When a Ga atom (bonded to 4 O; 3.17 Å from the defect) at interstitial H (charge -1; as H on metal; nearest metals In at 1.9 Å, In at 2.3 Å, Ga at 3.2 Å, In at 3.2 Å and In at 3.3 Å) in underdense amorphous InGaZnO$_4$ of density 5.53 g/cm³ is calculated with LAK on r2SCAN geometries (remark: such values missed their lab check; a learned potential made the glass; usually not the lowest form at this charge; the sign means little, as η is near 1), the quadrupole coupling C_Q of ⁷¹Ga is -20.5 MHz.

We ran HSE06 on r2SCAN geometries on a Ga atom (bonded to 4 O; 4.00 Å from the defect) at an O vacancy (charge +2; the missing O was bonded to 4 In; nearest metals In at 2.4 Å, In at 2.5 Å, In at 2.6 Å, In at 3.1 Å and In at 3.2 Å) in amorphous In-Ga oxide (In:Ga = 3:1) (remark: such values missed their lab check; a learned potential made the glass; includes a lasting rearrangement of the glass) and found that its quadrupole coupling C_Q of ⁷¹Ga is -13.6 MHz.

We ran r²SCAN on a Ga atom (bonded to 4 O at 1.84 to 1.91 Å) in amorphous phase of In-Ga-Zn-O with 1:2:1 cation stoichiometry (pristine, quenched model 2) (remark: such values missed their lab check; a learned potential made the glass) and found that its quadrupole coupling C_Q of ⁷¹Ga is -13.4 MHz and its field-gradient asymmetry η is 0.63.

When a Ga atom (bonded to 4 O; 3.02 Å from the defect) at interstitial H (charge -1; as a hydroxyl; nearest metals Ga at 2.5 Å, Ga at 2.5 Å, Zn at 2.5 Å, Zn at 2.6 Å and Zn at 2.8 Å) in amorphous gallium-zinc oxide (1:1 Ga:Zn) is calculated with r²SCAN (remark: such values missed their lab check; a learned potential made the glass; metals trap two of the electrons, and in HSE06 such forms are almost never as stable as charge +1), the quadrupole coupling C_Q of ⁷¹Ga is -7.3 MHz and the field-gradient asymmetry η is 0.83.

We ran HSE06 on r2SCAN geometries on a Ga atom (bonded to 4 O at 1.84 to 1.88 Å) in amorphous phase of In-Ga-Zn-O with 3:1:2 cation stoichiometry (pristine, quenched model 3) (remark: such values missed their lab check; a learned potential made the glass) and found that its quadrupole coupling C_Q of ⁷¹Ga is 14.9 MHz.

We ran r²SCAN on a Ga atom (bonded to 4 O at 1.81 to 1.93 Å) in amorphous phase of In-Ga-Zn-O with 3:1:1 cation stoichiometry (pristine, quenched model 3) (remark: such values missed their lab check; a learned potential made the glass) and found that its quadrupole coupling C_Q of ⁷¹Ga is -21.7 MHz and its field-gradient asymmetry η is 0.63.

We ran r²SCAN on a Ga atom (bonded to 4 O; 3.90 Å from the defect) at interstitial H (charge -1; as H on metal; nearest metals Zn at 1.7 Å, In at 1.9 Å, Zn at 2.7 Å, Ga at 2.9 Å and Zn at 3.4 Å) in amorphous phase of In-Ga-Zn-O with 1:1:2 cation stoichiometry (remark: such values missed their lab check; a learned potential made the glass; usually not the lowest form at this charge; includes a lasting rearrangement of the glass) and found that its quadrupole coupling C_Q of ⁷¹Ga is 14.7 MHz and its field-gradient asymmetry η is 0.30.

When a Ga atom (bonded to 4 O at 1.80 to 1.93 Å) (the lower in coupling of 2 such) in amorphous phase of In-Ga-Zn-O with 2:1:1 cation stoichiometry (pristine, quenched model 5) is calculated with r2SCAN with semicore states (remark: such values missed their lab check; a learned potential made the glass), the quadrupole coupling C_Q of ⁷¹Ga is -20.2 MHz.

We ran LAK on r2SCAN geometries on a Ga atom (bonded to 5 O; 3.09 Å from the defect) at an O vacancy holding one H (charge -1; as H on metal; the missing O was bonded to 1 In and 2 Ga; nearest metals Ga at 1.7 Å, In at 1.8 Å, Ga at 2.3 Å, Ga at 3.2 Å and Ga at 3.3 Å) in amorphous phase of In-Ga-Zn-O with 1:4:1 cation stoichiometry (remark: such values missed their lab check; a learned potential made the glass; metals trap two of the electrons, and in HSE06 such forms are almost never as stable as charge +1) and found that its quadrupole coupling C_Q of ⁷¹Ga is -18.8 MHz.

When a Ga atom (bonded to 5 O at 1.85 to 2.09 Å) in amorphous indium-gallium oxide (1:1 In:Ga) (pristine, quenched model 3) is calculated with LAK on r2SCAN geometries (remark: such values missed their lab check; a learned potential made the glass), the quadrupole coupling C_Q of ⁷¹Ga is -19.9 MHz.

When a Ga atom (bonded to 5 O; 2.78 Å from the defect) at interstitial H (charge -1; as H on metal; nearest metals In at 1.9 Å, In at 2.0 Å, Ga at 2.8 Å, Ga at 3.0 Å and In at 3.3 Å) in amorphous phase of In-Ga-Zn-O with 2:2:1 cation stoichiometry is calculated with LAK on r2SCAN geometries (remark: such values missed their lab check; a learned potential made the glass; usually not the lowest form at this charge), the quadrupole coupling C_Q of ⁷¹Ga is 14.1 MHz.

When a Ga atom (bonded to 4 O; 2.54 Å from the defect) at interstitial H (charge -1; as H on metal; nearest metals Ga at 1.6 Å, Ga at 2.5 Å, Ga at 2.6 Å, Ga at 2.8 Å and Ga at 3.7 Å) in am-Ga$_2$O$_3$ is calculated with HSE06 on r2SCAN geometries (remark: such values missed their lab check; a learned potential made the glass; usually not the lowest form at this charge; includes a lasting rearrangement of the glass), the quadrupole coupling C_Q of ⁷¹Ga is 20.9 MHz.

When a Ga atom (neighbours O at 1.82, 1.89 and 1.90 Å; H at 1.55 Å; nearest metal Zn at 2.90 Å; 1.55 Å from the defect) at an O vacancy holding one H (charge +1; as H on metal; the missing O was bonded to 2 Ga and 1 Zn; nearest metals Ga at 1.8 Å, Zn at 2.3 Å, Ga at 2.3 Å, Zn at 3.1 Å and Ga at 3.1 Å) in amorphous phase of In-Ga-Zn-O with 1:3:6 cation stoichiometry is calculated with r²SCAN (remark: such values missed their lab check; a learned potential made the glass), the quadrupole coupling C_Q of ⁷¹Ga is -25.6 MHz and the field-gradient asymmetry η is 0.38.

We ran HSE06 on r2SCAN geometries on a Ga atom (bonded to 5 O; 3.93 Å from the defect) at an O vacancy holding two H (charge 0; as two H on metals; the missing O was bonded to 3 Ga; nearest metals Ga at 1.6 Å, Ga at 2.0 Å, Ga at 2.1 Å, Ga at 3.5 Å and Ga at 3.5 Å) in amorphous gallium-zinc oxide (5:1 Ga:Zn) (remark: such values missed their lab check; a learned potential made the glass; the sign means little, as η is near 1) and found that its quadrupole coupling C_Q of ⁷¹Ga is -15.7 MHz.

When a Ga atom (bonded to 4 O at 1.84 to 1.90 Å) in amorphous In-Ga-Zn oxide (In:Ga:Zn = 5:1:3) (defect-free, quenched sample 4) is calculated with HSE06 on r2SCAN geometries (remark: such values missed their lab check; a learned potential made the glass), the quadrupole coupling C_Q of ⁷¹Ga is -8.7 MHz.

When a Ga atom (bonded to 4 O; 3.66 Å from the defect) at an O vacancy holding one H (charge +1; as H on metal; the missing O was bonded to 3 Ga; nearest metals Ga at 1.8 Å, Ga at 2.2 Å, Ga at 2.3 Å, Ga at 2.8 Å and Ga at 3.4 Å) in amorphous In-Ga oxide (In:Ga = 1:5) is calculated with HSE06 on r2SCAN geometries (remark: such values missed their lab check; a learned potential made the glass), the quadrupole coupling C_Q of ⁷¹Ga is -15.1 MHz.

We ran HSE06 on r2SCAN geometries on a Ga atom (with a share of the trapped electrons; neighbours O at 1.92, 1.93 and 1.99 Å; nearest metal Zn at 2.52 Å; 1.44 Å from the defect) at an O vacancy (charge 0; the missing O was bonded to 1 In, 1 Ga and 1 Zn; nearest metals Ga at 1.4 Å, Zn at 1.6 Å, In at 2.4 Å, Ga at 3.1 Å and In at 3.4 Å) in amorphous phase of In-Ga-Zn-O with 1:3:2 cation stoichiometry (remark: such values missed their lab check; a learned potential made the glass; the sign means little, as η is near 1) and found that its quadrupole coupling C_Q of ⁷¹Ga is -16.4 MHz and its field-gradient asymmetry η is 0.89.

When a Ga atom (bonded to 5 O; 3.50 Å from the defect) at interstitial H (charge -1; as H on metal; nearest metals Zn at 1.8 Å, In at 1.8 Å, Zn at 3.0 Å, Ga at 3.0 Å and In at 3.0 Å) in amorphous In-Ga-Zn oxide (In:Ga:Zn = 2:1:2) is calculated with r²SCAN (remark: such values missed their lab check; a learned potential made the glass; usually not the lowest form at this charge; includes a lasting rearrangement of the glass), the quadrupole coupling C_Q of ⁷¹Ga is 10.7 MHz and the field-gradient asymmetry η is 0.17.

We ran HSE06 on r2SCAN geometries on a Ga atom (bonded to 4 O; 2.67 Å from the defect) at interstitial H (charge +1; as a hydroxyl; nearest metals Ga at 2.3 Å, In at 2.5 Å, Ga at 2.7 Å, Ga at 2.8 Å and In at 3.1 Å) in amorphous indium-gallium oxide (1:2 In:Ga) (remark: such values missed their lab check; a learned potential made the glass) and found that its quadrupole coupling C_Q of ⁷¹Ga is 6.3 MHz.